Simulation summary

When gaseous Ir(SiH2Cl)Cl4 is calculated with PBE0-D3(BJ)//ωB97X-D3(BJ) (remark: the singlet is spin-contaminated, so the true gap may be twice this; a species has a lower, rearranged form; strong spin-orbit coupling is left out), the energy of the singlet relative to the triplet is 19.2 kJ/mol.
We ran ωB97M-V//ωB97X-D3(BJ) on gaseous RhH(SH)Cl3 (remark: the singlet is spin-contaminated, so the true gap may be twice this; a species has a lower, rearranged form) and found that its energy of the singlet relative to the triplet is 4.5 kJ/mol.
When gaseous PtF4I2 is calculated with ωB97M-V//ωB97X-D3(BJ) (remark: the singlet is spin-contaminated, so the true gap may be twice this; strong spin-orbit coupling is left out), the energy of the singlet relative to the triplet is 16.3 kJ/mol.
We ran r²SCAN-D4//ωB97X-D3(BJ) on gaseous Ni(CH3CH(CH3)O)(tmeda)Cl (tmeda: tetramethylethylenediamine) and found that its energy of the singlet relative to the triplet is 23.0 kJ/mol.